crystal & space group & case & theory & remark & result \\
\hline
rock-salt germanium carbide & - & - & revTPSS & doubtful: it includes the strain energy of another functional's geometry & relative total energy (P3m1 phase taken as zero) 736.5 meV per atom \\
orthorhombic Nb2TaBaO6 & Amm2 & - & DFT-PBEsol & - & mean density of states in a window of roughly ±0.2 eV centred on E_F 0.325 states/eV per atom \\
Heusler Pd2LiSi & - & - & DFT-r2SCAN & - & mean density of states in a window of roughly ±0.2 eV centred on E_F 0.393 states/eV per atom; mean Fermi velocity ⟨v_F⟩ 8.205 10⁵ m/s; G_H 46.81 GPa; Young's modulus E in the Hill approximation 127.4 GPa; single-crystal elastic constant C11 181.0 GPa; single-crystal elastic constant C12 137.7 GPa \\
monoclinic Hf3Ti2Zr2Si5 & C2 & at a pressure of 4.5 GPa & r2SCAN+rVV10 & - & calculated bandgap energy 0.00 eV \\